Calculated properties

GGA-PBEsol run on NbCu [Cmcm] (remark: without LO-TO splitting) finished: highest Γ-point phonon frequency = 252 cm^-1
HISS run on CuAcOTe [P4/nmm, #129] (remark: without LO-TO splitting) finished: highest Γ-point phonon frequency = 421 cm^-1
GGA-PBEsol run on Ge3Si2C [P3m1], -1% biaxial strain in the (10-10) plane (remark: without LO-TO splitting) finished: highest Γ-point phonon frequency = 752 cm^-1
HSE run on TiBaAs2 [P63/mmc, #194], +2.4% equibiaxial strain in (0001) (remark: without LO-TO splitting) finished: highest Γ-point phonon frequency = 256 cm^-1
r2SCAN+rVV10 run on CrCo2Se4 [P-42m, #111] (remark: doubtful; without LO-TO splitting) finished: highest Γ-point phonon frequency = 391 cm^-1
r²SCAN run on BaAg2GeSSe3 [P1], +2% uniaxial strain along [100], other dimensions held (remark: without LO-TO splitting) finished: highest Γ-point phonon frequency = 359 cm^-1
HSE06+D3 run on BSH [P21/m, #11] (remark: without LO-TO splitting) finished: highest Γ-point phonon frequency = 2657 cm^-1
GGA-PBEsol run on Al2LuYO6 [R-3, #148], using the YScAl2O6 cell parameters (remark: without LO-TO splitting) finished: highest Γ-point phonon frequency = 726 cm^-1